| crystal | symmetry | measured | functional | remark | result |
|---|---|---|---|---|---|
| Ca4NiO5 | C2/m | - | r2SCAN meta-GGA | the magnetic order is undecided | net magnetization 0.20 μB per atom |
| V2O5 | P4/nmm | V2O5 (Pmmn): band gap 2.24 eV (single crystal) | HSE06 hybrid DFT | - | theoretical electronic band gap 2.58 eV |